formula, space group, system, method, mean distance to the nearest neighbour [Å], mean distance from the Al site to its 6 nearest neighbours [Å]
scandium aluminum nitride ScAlN2, Pmmn, same cell size and shape as ScTiN2, PBE, 2.122, 2.138